First-principles data

With SCAN, we obtain for NbZr2HfS8 in Pmm2 a density of electronic states g(E) within roughly 0.4 eV on either side of the Fermi level of 0.200 states/eV per atom.
With PET-MAD-S 1.6 (machine-learned potential), we obtain for Zn3HgTe4 in Amm2 ([010] axis strained uniaxially by -3%) a strain-induced change in total energy of 4.935 meV/atom and a uniaxial tensile stress (negative in compression) of -1.740 GPa.
Calculations on Ta2O5 in Pmmn (biaxial ε_∥ = +1.5%, (001) plane) with GGA-PBEsol yield a longest center-to-vertex distance in the Ta coordination polyhedron of 2.227 Å and a (001) out-of-plane strain of -0.383 %.
With r2SCAN meta-GGA, we obtain for W4CrN5 in I4/m (at 3 GPa) a magnetic moment per atom of 0.32 μ_B/atom.
Calculations on Li4NbO4 in I4/m with GGA-PBEsol yield an average volume per atom of 10.5 Å³ per atom.
With CHGNet 0.3.0 (machine-learned potential), we obtain for MgCuO2 in P3m1 a min. optical phonon freq. at Γ (imag. as negative) of 68.12 cm^-1.
With DFT-LDA, we obtain for MoNbCN in P3m1 (under uniaxial strain of +1.5% in the [0001] direction, other dimensions fixed) a density of electronic states g(E) within roughly 0.2 eV on either side of the Fermi level of 0.372 states/eV per atom and an avg. Fermi velocity v_F of 3.181 10⁵ m/s.
Calculations on CdPbSSe in R3m with GGA-PBE yield a unit-cell edge length a of 4.240 Å, a length of lattice vector c of 22.85 Å, a volumetric mass density of 6.030 g/cm3 and a mean NN distance of 2.654 Å.